compound; symmetry; functional; NN As–As separation [Å]; NN La–As separation [Å]
As2La; Cmce; r2SCAN+rVV10; 2.40; 2.99